α-TiCr2 / DFT-HSE06 (remark: not checked against measurements; this method has a lower state, which isn't used) / specific Sharvin conductance, (001) plane 0.539 ×10¹⁵ S/m² / specific Sharvin conductance, (110) plane 0.555 ×10¹⁵ S/m² / specific Sharvin conductance, (111) plane 0.559 ×10¹⁵ S/m² / direction-averaged specific Sharvin conductance 0.554 ×10¹⁵ S/m²
the gas-phase reaction Al(N(CH3)2)2Br → AlH(N(CH3)2)Br + CH3NCH2 / transition-state theory on ωB97M(2)//PBE0-D3(BJ) with Lindemann falloff (remark: the same calculation in ωB97M-V missed its lab check on main-group rates) / base-10 logarithm of the reaction rate constant in s⁻¹ at 300 °C in N2 at 100 Pa -2.9
interstitial H in a-InGaZnO4 cooled at a rate of 3 K ps⁻¹, sample #7 (168 atoms), Fermi level at the CBM, relative to ½H2 / DFT-HSE06 (remark: a learned potential made the glass; the activation energy is too high, to judge by measurements) / E_f + E_m (lowest formation energy, long-range migration barrier), q = +1 0.39 eV
titanium monoaluminide (TiAl) (space group P4/mmm), vacancies created by randomly removing Al atoms, 6% of Al sites, equivalent to 2.9 per 100 total lattice sites, no thermal vibrations, isotropic average / PBEsol + Kubo-Greenwood (remark: not checked against measurements; the extrapolation to zero broadening is over 20% unsure) / ρ_res 24.5 μΩ cm / residual resistivity per unit defect concentration 8.3 μΩ cm per % of sites
(In, La)-codoped w-AlN with In on 4.17% and La on 4.17% of cation sites, no applied stress, one SQS realization with cell contents Al44In2La2N48, uniformly poled (one domain) / DFT-PBEsol (remark: not checked against measurements) / piezoelectric stress coefficient e33 1.55 C m⁻² / piezoelectric stress coefficient e31 -0.62 C m⁻² / piezoelectric stress coefficient e15 -0.43 C m⁻² / substrate-clamped piezoelectric coefficient (e31,f) -1.13 C m⁻²
gaseous ZrCl2(NMe2)2⁺, doublet, cation of: dichlorobis(dimethylamido)zirconium / ωB97X-D3(BJ) / angle subtended at Zr by two N atoms 95 degrees
nitrogen substituting for oxygen in amorphous indium gallium zinc oxide (In:Ga:Zn = 1:1:2), nearest neighbors of the original O atom: Zn (1.98 Å), In (2.11 Å), Zn (2.13 Å), In (2.21 Å) / DFT-HSE06 (remark: a learned potential made the glass; not checked against measurements, and a related check on crystals missed; a single hole may be bound too weakly; one site in one model) / transition level ε(+/0) measured down from the CBM 0.68 eV / transition level ε(0/-) measured down from the CBM 1.05 eV / transition level ε(+/0) measured from the VBM 1.71 eV / transition level ε(0/-) measured from the VBM 1.35 eV
reaction Al(CH3)2* + TiF4* → Al(CH3)2F* + TiF3* on the Al-terminated Al3Ti(110) surface / harmonic transition-state theory on r2SCAN+rVV10//rev-vdW-DF2 (remark: the same calculation in rev-vdW-DF2 missed its lab check on barriers; may include the slab's own magnetism; the saddle has no imaginary mode on a rigid slab) / log10 k_b (s⁻¹ per site, unit coverages) at 300 °C 9.4
hexagonal 2H-MoSe2 (P63/mmc) with Mo sites 2% occupied by Ta (3.2×10²⁰ dopants/cm³), layered crystal in bulk form, neutral dopant superlattice, r2SCAN+rVV10 cell parameters of the undoped host, SOC excluded / LAK on r2SCAN+rVV10 geometries (remark: not checked against measurements) / theoretical band gap of the pristine host 1.063 eV
gaseous (tert-butylimido)tris(ethylmethylamido)tantalum (Ta(NtBu)(NEtMe)3), N atom (bonded to C and Ta), molecule in vacuo / PBEsol ΔSCF on r2SCAN+rVV10 geometries (remark: its lab check passed, but lacked some of these elements) / binding energy E_b of the nitrogen 1s level with respect to the vacuum level on a scale anchored to one measured peak 401.77 eV / N 1s BE shift from N with 3 bonded H neighbors in NH3 vapor -3.75 eV
rearranged form of α-cristobalite SiO2(101) with NH2, recoil ejection of H from the surface, kick along the outward normal to the H atom, which has 1 H-N bond to the surface and is outermost, 1.63 nm² cell at 0 K / DFT-r2SCAN (remark: not checked against measurements) / energy to remove a neutral H atom to infinity without relaxation 5.10 eV
Hf0.5Zr0.5O2(001) thin-film capacitor (monoclinic P21/c phase, Mo(110) electrodes, short-circuited), 8 cation planes thick, ordered alloy, clamped to the polar phase's lattice, twofold axis a along the polar phase's long axis, bcc Mo strained to fit the film, abrupt single-domain model, planes counted from an interface, mean of both sides / r2SCAN+rVV10 (remark: not checked against measurements) / DOS at the Fermi level in cation layer 1 0.125 per eV per cation / DOS at the Fermi level in cation layer 2 0.0043 per eV per cation / DOS at the Fermi level in cation layer 3 0.000325 per eV per cation / DOS at the Fermi level in cation layer 4 1.95e-05 per eV per cation
amorphous Al2O3 with 7.2×10¹⁴ OH/cm², reaction [C4H9O3P]H* + MoOCl4 → [C4H9O3P]MoOCl3* + HCl at a full inhibitor layer of butylphosphonic acid (bound by BuPO3H2 + OH* → PC4H10O3* + H2O; 5.4 per nm²), less one molecule per cell,, 1.11 nm² supercell, gas pressure 10 Pa / transition-state theory on r2SCAN+rVV10 (remark: not checked against measurements; a chelated product may be lower; one patch of a glass that a learned potential made; the reference layer relaxed to a lower form; the slab has a lower form; with estimated vibrations) / log10 k_r (reverse reaction, k_r in s⁻¹) at 400 °C 7.2
rhenium impurity at the CSL Σ7 (21-30)[0001] symmetric tilt boundary in close-packed hexagonal ruthenium, substitutional at a Ru site 2.3 Å from the GB plane, one solute per 0.61 nm² / DFT-r2SCAN (remark: this method missed its lab check) / segregation energy ΔE_seg from a bulk Ru substitutional site (negative if bound) -0.11 eV
gas-phase reaction SiH3OH → SiH2O + H2 / r2SCAN-D4//PBE0-D3(BJ) (remark: not checked against measurements) / 298 K enthalpy of reaction 185.3 kJ/mol
amorphous oxide of In and Ga in the atomic ratio 1:5, O atom (bonded to 3 Ga; 3.05 Å from the defect) (the higher in coupling of 2 such) at an O vacancy (charge 0; the missing O was bonded to 3 Ga; nearest metals Ga at 1.5 Å, Ga at 1.6 Å, Ga at 2.3 Å, In at 3.1 Å and Ga at 3.4 Å) / DFT-r2SCAN (remark: such values missed their lab check; a learned potential made the glass) / nuclear quadrupole coupling constant C_Q of ¹⁷O 7.38 MHz / asymmetry parameter η of the electric field gradient tensor 0.15
aqueous cleavage of the Si-O bond of Si(CH2SiH3)(OH)2-OSiH3 (a cluster model of a low-k film or a silane's monolayer) by H3PO4, 3 extra explicit H2O, [etchant] = 1 M, associative pathway / ωB97M-V/SMD//B3LYP-D4 (remark: this method missed its lab check) / ΔG‡(25 °C, largest rise from reactants or any earlier minimum) 88.4 kJ/mol / log10(k_Eyring/s⁻¹) per bond at 25 °C with 1 mol/L etchant -2.7 / log10 of the bimolecular Eyring rate constant per bond (L mol⁻¹ s⁻¹, 25 °C, dilute limit) -2.7
copper (Cu) (space group Fm-3m), solute element Mn at the (100)-oriented free surface, surface: vicinal (9 -1 1), unreconstructed, step direction: [011], terrace width: 11.4 Å, line density: 1 Mn per 7.6 Å of step, site: step foot, top layer, substituting Cu / RPBE on rescaled PBEsol geometries / atomic magnetic moment of manganese 3.9 Bohr magnetons
O interstitial near the amorphous HfO2/amorphous In3GaZn2O8 interface, 1.0 Å into the amorphous HfO2 from interface 1, bonded to 1 In + 2 O at charge +2, bonded to 1 Hf + 1 In + 1 Zn at charge -2 / DFT-HSE06 (remark: one site in one model; a metastable level; this method missed its lab check; includes rebonding) / Franck–Condon (vertical) transition level from charge -1 to -2, above E_v of a-In3GaZn2O8 2.82 eV / lattice relaxation energy following the vertical -1 → -2 transition 1.61 eV / Franck–Condon (vertical) transition level from charge -2 to -1, above E_v of a-In3GaZn2O8 -0.04 eV / lattice relaxation energy following the vertical -2 → -1 transition 1.25 eV / mass-weighted distortion ΔQ (-1/-2) 5.8 amu^½ Å
a single Zn adatom on bare TiN(111), ending in Ti / r2SCAN+rVV10 (remark: this method missed its lab check on barriers; the program warned about an electronic state; the slab's magnetism may be an artefact) / adatom migration barrier for hopping in the most favourable direction 0.119 eV
hydroxylated monoclinic ZrO2 (-111) surface with a bridging OH density of 4.5 nm⁻², reaction C4H10O3P* + H2O → BuPO3H2 + OH* at a full inhibitor layer of butylphosphonic acid (bound by BuPO3H2 + OH* → PC4H10O3* + H2O; 4.5 per nm²), 1.33 nm² surface unit cell / r2SCAN+rVV10 (remark: the reference surface relaxed to a lower form) / ZPE correction to E_TS (reference: separated reactants) 0.00 eV
Pca2_1 HfO2 (101) slab in vacuum (8 cation layers), c as polar axis, peroxo groups on both surfaces from 3 additional O per 36 Å² on each / LDA on r2SCAN+rVV10 geometries (remark: not checked against measurements; includes the effect of the field from its faces' net charge; it may have no barrier to the lower form; only metastable) / surface excess energy per unit area relative to the parent crystal and gaseous O2 at 0 K, averaged over both sides 2.118 J m⁻² / total energy referenced to the bulk monoclinic (P21/c) crystal and isolated O2 molecules at T = 0 K 650.0 meV per cation / ΔE per O added as peroxide (from bare film + O2, ΔE < 0 favourable) -0.067 eV
Si–Sn bond cleavage in SiH2(OH)-SnH3 (a cluster model of SiGeSn) by HF2⁻ in aqueous solution, 1 M etchant, +3 explicit H2O, direct reaction, no adduct formed / ωB97M-V/SMD//B3LYP-D4 (remark: this method missed its lab check) / gas-phase electronic component of the free-energy barrier at 25 °C -49.6 kJ/mol / solvation contribution to the Gibbs free energy of activation (implicit solvent, 25 °C) 54.0 kJ/mol / ZPE part of the Gibbs barrier (25 °C) 1.0 kJ/mol / thermal enthalpy component of the free energy barrier at 25 °C -1.0 kJ/mol / −TΔS contribution to ΔG‡ at 25 °C 53.2 kJ/mol
4H-carborundum, fluorine-vacancy pair (F_i–V_Si), 4H polytype, charge -2, spin 1/2, on the quasi-cubic site of Si, about Cs symmetry, nucleus: C with 4 Si at 1.87 to 1.90 Å, 2.94 Å from the atom with the most spin, mean of 2 alike / DFT-HSE06 / isotropic ¹³C hyperfine coupling constant 5.79 MHz / anisotropic ¹³C HFC A_aniso (A∥ = A_iso + 2A_aniso) 1.52 MHz / atomic spin population (Voronoi partitioning) 0.010 electrons / integrated s spin density inside the atomic PAW sphere 0.001 electrons / p-projected spin magnetization within the atom's PAW sphere 0.006 electrons
reaction Mo(Cp)* → Mo* + (Cp)* on Si-terminated hexagonal MoSi2(10-11) / harmonic transition-state theory on r2SCAN+rVV10//rev-vdW-DF2 (remark: the same calculation in rev-vdW-DF2 missed its lab check on barriers; only an estimate, as no saddle converged) / base-10 logarithm of the forward reaction rate constant in s⁻¹ at 200 °C -14.3 / base-10 logarithm of the forward reaction rate constant in s⁻¹ at 300 °C -9.6 / base-10 logarithm of the forward reaction rate constant in s⁻¹ at 400 °C -6.2 / log10 k_b (s⁻¹ per site, unit coverages) at 300 °C 11.2
amorphous In-Ga-Zn oxide (In:Ga:Zn = 5:1:6), Zn atom (bonded to 4 O at 1.89 to 2.00 Å), defect-free, quenched sample 4 / r2SCAN with semicore states (remark: such values missed their lab check; a learned potential made the glass) / electric quadrupole interaction constant C_Q(⁶⁷Zn) -13.4 MHz
gaseous FeF3⁺, quintet, cation of: iron trifluoride / ωB97X-D3(BJ) / shortest center-to-ligand Fe-F distance 1.640 Å / largest Fe–F separation between centre and ligand 1.656 Å / θ_min(F–Fe–F) 106 degrees / widest F–Fe–F angle 148 degrees
Si–Si bond cleavage by water in the Si cluster model SiH2(SiH3)-SiH3 in the aqueous phase, microsolvated by 3 additional waters, in pure water, direct adduct-free channel / PBE0-D3(BJ)/SMD//B3LYP-D4 (remark: this method missed its lab check) / ΔG‡(25 °C, largest rise from reactants or any earlier minimum) 128.6 kJ/mol / log10 of the Eyring rate constant per bond (s⁻¹) in pure water at 25 °C -9.7
the reaction CH3C(C)(CH3)NH2* → CH3C(C)CH3* + NH2* on Ir(111) / r2SCAN+rVV10//rev-vdW-DF2 (remark: not checked against measurements) / ΔE of reaction with adsorbates at infinite separation -0.32 eV
N on Si's site near the interface of HfO2/SiO2 on Si0.75Ge0.25(001) strained to Si, d = 2.7 Å into Si0.75Ge0.25, measured from interface 1 (SiO2 on the upper (001) face of Si0.75Ge0.25) / HISS (remark: one site in one model; the same calculation in HSE06 missed its lab check) / E(0/-1) − E_V, with E_V of Si0.75Ge0.25 0.85 eV
HfGeTe (space group P4/nmm), r²SCAN geometry / PBEsol + Boltzmann transport with a constant relaxation time (remark: the same calculation in r2SCAN missed its lab check on Hall coefficients for a constant mean free path; so anisotropic that a polycrystal's value can lie far from the mean) / weak-field ordinary Hall coefficient at 295 K with the magnetic field along the a axis -3.39 ×10⁻¹⁰ m³/C / low-field ordinary R_H (295 K, H ∥ c) 2.56 ×10⁻¹⁰ m³/C / ordinary ⟨R_H⟩ (295 K, B → 0, orientation average) -1.41 ×10⁻¹⁰ m³/C
a free-standing (110) film of 8 cation layers cut from cubic (fluorite, Fm-3m) CeO2, bare / r2SCAN+rVV10 (remark: not checked against measurements) / vertical distance from cation layer 1 to cation layer 2, counted from the surface and averaged over the upper and lower faces 1.659 Å / vertical distance from cation layer 2 to cation layer 3, counted from the surface and averaged over the upper and lower faces 2.051 Å / vertical distance from cation layer 3 to cation layer 4, counted from the surface and averaged over the upper and lower faces 1.856 Å / vertical distance from cation layer 4 to cation layer 5, counted from the surface and averaged over the upper and lower faces 1.966 Å